DFT results

compound & space group & method & result \\
\hline
monoclinic Li3Al2H8(BH4) & P21/c & DD-RSH-CAM & calculated excess of the smallest direct bandgap over the fundamental bandgap at the DD-RSH-CAM level 0.02 eV \\
tetragonal LaAu3Sb2 & P4/nmm & DFT (r2SCAN) & E_f -0.56 eV/atom \\
hexagonal Li2O2 & P63/mmc & DFT (r2SCAN) & net spin moment 0.00 Bohr magnetons per atom \\
orthorhombic barium vanadium trisulfide & Cmc21 & a test of r2SCAN's magnetic order (no splitting calculated) & average altermagnetic spin splitting (HSE06) 0.000 eV \\
hexagonal CsOsO3 & P63/mmc & DFT (r2SCAN) & cell volume per atom 18.4 Å³/atom \\
tetragonal Li2LaNiO4 & I-42m & r2SCAN+U & relative mass loss Δm/m_0 for the first O2 release step 2.3 % \\
hexagonal CaAuP & P-6m2 & DFT (r2SCAN) & E_f -0.99 eV/atom \\
tetragonal Tl2PdF4 & I4/mmm & DFT (r2SCAN) & ρ_calc 7.77 g/cc; cohesive energy 3.40 eV/atom \\
monoclinic YHfNbO6 & Pc & DFT-PBE & E_f -3.23 eV/atom \\
NaRaSF & P4/nmm & DFT (r2SCAN) & ρ_calc 5.20 g/cc; decomposition energy (negative if stable) 40 meV/atom; cohesive energy 4.16 eV/atom \\
cubic BHS & P213 & DFT-PBE & E_f -0.27 eV/atom \\
Nb3Mn2Ge3O & P63/mcm & DFT (r2SCAN) & net spin moment 0.00 Bohr magnetons per atom \\